Computed values

DFT-HSE06 run on SiO2 on Si(001) (model 3), added F atom (bonded to 1 Si at 1.62 Å; 2.2 Å into the Si from the interface) at a regular Si-Si bond with added 2 F (charge 0; 0.6 Å into the Si from the interface) in a stack (remark: one small model of the interface; atoms move off their sites) finished: ground-state IAO charge of F = -0.55 e